{"formula": "TlHCl2", "sg": "I4/mcm", "xc": "r2SCAN+rVV10", "magnetic moment per atom [μB/atom]": 0.0}
{"formula": "Cd5(BO3)3Br", "sg": "Cm", "xc": "r²SCAN", "magnetic moment per atom [μB/atom]": 0.0}
{"formula": "La2RhPtP2", "sg": "P-6m2", "xc": "r²SCAN", "magnetic moment per atom [μB/atom]": 0.0}
{"formula": "ZrSnO3", "sg": "R-3", "xc": "vdW-DF-cx", "magnetic moment per atom [μB/atom]": 0.0}
{"formula": "SbPO4", "sg": "P21/m", "xc": "r2SCAN+rVV10", "magnetic moment per atom [μB/atom]": 0.0}
{"formula": "HfSeS", "sg": "R3m", "xc": "HSE06+D3", "magnetic moment per atom [μB/atom]": 0.0}
{"formula": "La2ScSi2", "sg": "P4/mbm", "xc": "r2SCAN+rVV10", "magnetic moment per atom [μB/atom]": 0.1}
{"formula": "MgGeTe2", "sg": "R-3m", "xc": "HSE06+D3", "magnetic moment per atom [μB/atom]": 0.0}
{"formula": "Ir2BeGa", "sg": "Fm-3m", "xc": "GGA-PBE", "magnetic moment per atom [μB/atom]": 0.0}
{"formula": "Th5Si4Te3", "sg": "R3m", "xc": "r²SCAN", "magnetic moment per atom [μB/atom]": 0.0}
{"formula": "LuNiCd5", "sg": "Cmcm", "xc": "r²SCAN", "magnetic moment per atom [μB/atom]": 0.0}
{"formula": "A15 Ta3Si", "sg": "Pm-3n", "xc": "r2SCAN+rVV10", "magnetic moment per atom [μB/atom]": 0.0}
{"formula": "LaPdCd", "sg": "P-62m", "xc": "r²SCAN", "magnetic moment per atom [μB/atom]": 0.0}
{"formula": "KF", "sg": "Pm-3m", "xc": "r²SCAN", "magnetic moment per atom [μB/atom]": 0.0}
{"formula": "AuI2Br", "sg": "P4_12_12", "xc": "r2SCAN+rVV10", "magnetic moment per atom [μB/atom]": 0.0}
{"formula": "LiMg2Ru", "sg": "Fm-3m", "xc": "r²SCAN", "magnetic moment per atom [μB/atom]": 0.0}
{"formula": "Tl2Sn", "sg": "I4/mmm", "xc": "r²SCAN", "magnetic moment per atom [μB/atom]": 0.0}
{"formula": "nantokite (CuCl)", "xc": "r²SCAN", "magnetic moment per atom [μB/atom]": 0.0}
{"formula": "Li3Ir2", "sg": "R-3m", "xc": "r²SCAN", "magnetic moment per atom [μB/atom]": 0.0}
{"formula": "In4SeCl2", "sg": "Cc", "xc": "r2SCAN+rVV10", "magnetic moment per atom [μB/atom]": 0.0}
{"formula": "Y2Se3Br", "sg": "Cmcm", "xc": "rev-vdW-DF2", "magnetic moment per atom [μB/atom]": 0.0}
{"formula": "LiAgF4", "sg": "I4/mcm", "xc": "r²SCAN", "magnetic moment per atom [μB/atom]": 0.0}
{"formula": "LiTaN2", "sg": "P-6m2", "xc": "r2SCAN+rVV10", "magnetic moment per atom [μB/atom]": 0.0}
{"formula": "TiAs", "sg": "P6_3/mmc", "xc": "r²SCAN", "magnetic moment per atom [μB/atom]": 0.0}